Sm3Au3Bi4 (I-43d), O_Bi / r²SCAN+rVV10 with HSE06 band edges (remark: further charges may be stable; 4f levels left out) / (+1/−1) defect level above the top of the valence band 0.29 eV / (+1/−1) defect level below the bottom of the conduction band 0.48 eV / (−1/−2) defect level above the top of the valence band 0.59 eV / (−1/−2) defect level below the bottom of the conduction band 0.18 eV / (−2/−3) defect level above the top of the valence band 0.69 eV / (−2/−3) defect level below the bottom of the conduction band 0.08 eV